DFT results

A Zn atom (neighbours O at 1.90, 1.97 and 2.10 Å; H at 1.62 Å; nearest metal Zn at 2.83 Å; 1.62 Å from the defect) at an O vacancy holding two H (charge 0; as two H on metals; the missing O was bonded to 3 Zn; nearest metals Zn at 1.6 Å, Zn at 2.1 Å, Zn at 2.3 Å, Zn at 3.1 Å and In at 3.7 Å) in a-InGaZnO4 (cooling rate 270 K/ps) was studied in HSE06 ΔSCF on r²SCAN geometries (remark: not checked against measurements; a learned potential made the glass), where its ΔBE(Zn 2p) relative to the Zn mean in the defect-free film equals 0.10 eV.